W2MoGe3Si3 in Cm was studied in GGA-PBEsol, where its mean atomic volume equals 14 Å^3/atom.

Within LDA, NiCo<sub>5</sub>Pd<sub>2</sub> in P3m1, no. 156 (-1.5% biaxial strain in the (0001) plane) is found to have a net magnetization of 1.1 μ_B/atom.